Calculated properties

compound & space group & case & theory & remark & electron affinity [eV] \\
\hline
Cs3CdCl5 & #140 & (100) surface plane, top layer CsCl2, then CsCdCl, from the bulk band edges & HSE06 & - & 1.65 \\
stannite Cu2CdGeSe4 & #121 & (101) surface plane, top layer a half layer of Cd, then Se, from the bulk band edges & r2SCAN & - & 4.72 \\
SrO2 & #139 & (105) surface plane, top layer a half layer of SrO2, then SrO2, from the bulk band edges & HSE06 & - & 0.43 \\
Al2SiO4F2 & Pnma & (100) surface, ending in half a plane of O2F4 over 2 Al, from the bulk band edges & HSE06 & - & 3.24 \\
Sr2Fe2OSe2F2 & I4/mmm & (101) surface, ending in FeO over Sr, from the bulk band edges & HSE06 & - & 1.25 \\
Mg3SeS2 & #71 & (103) surface plane, top layer Mg3SeS2, then Mg3SeS2, from the bulk band edges & r2SCAN & - & 2.38 \\
ordered Mg0.5Zn0.5Se & #8 & (010) surface plane, top layer MgZnSe2, then MgZnSe2, from the bulk band edges & r2SCAN+rVV10 & - & 3.74 \\
C26H20N4O18Tb2 & #2 & (1-10) surface plane, top layer H (out of C2H2O), then H, O (out of CO), H (out of CH), H (out of HO), O (out of HO), C (out of CH), C (out of CO), O, C2HO (out of C2H2O) and C, from the bulk band edges & r2SCAN+rVV10 & 4f levels left out & 3.39 \\